Computed values

Task: estimate the DFT-r2SCAN result for a neutral Ca interstitial in CaRuPtSi2 (I-4m2) (simulation box of 25 atoms).
Answer: density of states within about 0.4 eV of the Fermi level 0.313 states/eV per atom

Task: estimate the DFT-r2SCAN result for a neutral Ba vacancy (next to 6 Au and 6 P) in Ba3Au2Zn2P4 (P-3m1) (simulation box of 33 atoms).
Answer: density of states within about 0.4 eV of the Fermi level 0.119 states/eV per atom

Q: What does DFT-PBEsol give for an ordered GaP0.75Sb0.25(100) slab (I-42m) (8.4-Å-thick slab) (remark: doubtful: the cells may differ in a second way, such as a distortion that only some of them made, so their differences needn't come from the stated change)?
A: The surface energy is 1.04 J/m2.

Q: What does DFT-HSE06 give for the (11-20) surface of BaLa2Pt (R-3m) (4.2 Å film)?
A: The calculated band gap is 0.00 eV.

Q: What does B3PW91 give for a neutral S vacancy (site 3 of 5) in Pb10S9Se (C2/m) (40-atom cell)?
A: The calculated widest gap near the Fermi level is 0.957 eV and the calculated gap between filled and empty levels is 0.957 eV.

Q: What does DFT-HSE06 give for Ni2AuInSb (P3m1)?
A: The density of states within about 0.2 eV of the Fermi level is 0.276 states/eV per atom.

Q: What does DFT-PBEsol give for a Ga2NP(010) slab (Cm) (8.8-Å-thick slab)?
A: The ionization potential is 4.94 eV.

Q: What does DFT-r2SCAN give for Ta substituting for Hf in ScHfZr2 (P4/mmm) (1 in 8)?
A: The lattice constant a is 4.529 Å, the lattice constant c is 4.487 Å, the mean distance from the doped site to its 12 nearest neighbours is 3.150 Å and the change in volume per atom is -0.739 %.

Task: estimate the DFT-HSE06 result for BaSiF6 (Fm-3m).
Answer: calculated band gap 9.04 eV

Q: What does HSEsol give for Y2HfN3 (P-3m1)?
A: The density of states within about 0.4 eV of the Fermi level is 0.159 states/eV per atom.

Q: What does r²SCAN-L give for Rh substituting for Ir in LaIr2CoAl4 (R-3m) (site fraction 1/8) (remark: doubtful: it includes the strain energy of another functional's geometry)?
A: The substitution energy is 0.09 eV.

Q: What does GFN1-xTB (tight binding) give for Mo3VS6Se2 (Pm) (remark: doubtful: it relaxed to a cell whose proportions differ from the given one's by over 8%)?
A: The density of states within about 0.4 eV of the Fermi level is 0.508 states/eV per atom.

Task: estimate the DFT-r2SCAN result for VCr2 (Fd-3m).
Answer: lattice constant a 6.650 Å, density 6.999 g/cm³, mean distance to the nearest neighbour 2.486 Å and mean distance from V to its 16 nearest neighbours 2.788 Å

Task: estimate the DFT-HSE06 result for vanadium substituting for Ti (site 2 of 3) in Ti5In6 (C2/m) (site fraction 1/15) (remark: doubtful).
Answer: net spin moment of the cell 2.276 μB

Q: What does MEAM (force field) give for V3Ni2 (I4/mmm) (remark: without LO-TO splitting)?
A: The highest zone-center phonon is 392 cm-1.

Task: estimate the N12 result for MgHgTe2 (I-42d).
Answer: elastic constant C13 30.86 GPa, elastic constant C33 47.99 GPa, elastic constant C44 18.69 GPa, Poisson's ratio (Hill average) 0.336, longitudinal speed of sound in a polycrystal 3.038 km/s and transverse speed of sound in a polycrystal 1.510 km/s

Q: What does DFT-PBEsol give for a neutral Mn vacancy in MnGa2O4 (I-4) (35-atom cell)?
A: The net spin moment of the cell is 18 μB and the largest spin moment on one atom is 3.987 μB.

Q: What does DFT (LDA) give for the (10-11) surface of Fe4Ni (R-3m) (8.4 Å film)?
A: The density of states within about 0.2 eV of the Fermi level is 1.204 states/eV per atom, the spin polarisation near the Fermi level is -68.43 % and the largest spin moment on one atom is 2.951 μB.

Task: estimate the rSCAN result for Ir2BiSbSe2 (P2_1) (remark: doubtful: it includes the strain energy of another functional's geometry).
Answer: energy of mixing from IrBiSe and IrSbSe in the P213 structure 5.242 meV/atom

Task: estimate the DFT-HSE06 result for a Ba2PdPH(010) slab (P2_1/m) (8.8-Å-thick slab).
Answer: surface energy 0.50 J/m2

Task: estimate the HISS result for the neutral H interstitial in Ga5AlSn (P4/mmm) (simulation box of 28 atoms).
Answer: density of states within about 0.4 eV of the Fermi level 0.300 states/eV per atom

Q: What does PET-OMAD-S (machine-learned potential) give for a neutral Ge vacancy (next to 4 Ta, 4 V and 1 Zr) in ZrTaV2Ge2 (P4mm) (24-site supercell, all Δμ = 0 relative to the elemental phases)?
A: The formation energy is 3.94 eV.

Q: What does DFT-HSE06 give for a C14 Laves phase KAg2(10-10) slab (9.9-Å-thick slab)?
A: The calculated band gap is 0.00 eV.

Task: estimate the DFT-PBEsol result for an AuCuSi(110) slab (F-43m) (10.1-Å-thick slab).
Answer: surface energy 1.06 J/m2

Task: estimate the SevenNet-0 (machine-learned potential) result for Ti5MnPt6 (Immm).
Answer: volume 15.6 Å³/atom

Task: estimate the DFT (LDA) result for an In2Sn7(10-10) slab (P-31m) (19.7-Å-thick slab) (remark: doubtful: it includes the strain energy of another functional's geometry).
Answer: surface energy 0.58 J/m2

Task: estimate the DFT-HSE06 result for a PbMn2O6(11-20) slab (P-31m) (7.4-Å-thick slab) (remark: not the ground state).
Answer: largest spin moment on one atom 2.699 μB

Q: What does DFT-PBEsol give for a neutral O interstitial in FrHO (Cmc2_1) (simulation box of 36 atoms)?
A: The net spin moment of the cell is 2 μB and the largest spin moment on one atom is 1.148 μB.

Q: What does rev-vdW-DF2 give for As substituting for Se (next to 3 W) in TaW3S4Se4 (Pmm2) (site fraction 1/8)?
A: The density of states within about 0.4 eV of the Fermi level is 0.459 states/eV per atom.

Task: estimate the OFR2 result for a HgZn2Se3(010) slab (Cc) (18.5-Å-thick slab).
Answer: ionization potential 5.53 eV

Q: What does r²SCAN+SOC give for Zr substituting for Y in YRh2GaSi (P4/nmm) (site fraction 1/8)?
A: The density of states within about 0.4 eV of the Fermi level is 0.461 states/eV per atom.

Task: estimate the WC result for CsK3V4N8 (P-4m2) (remark: doubtful: the cell and its end members may not have kept one structure).
Answer: energy of mixing from CsVN2 and KVN2 in the Fd-3m structure -0.971 meV/atom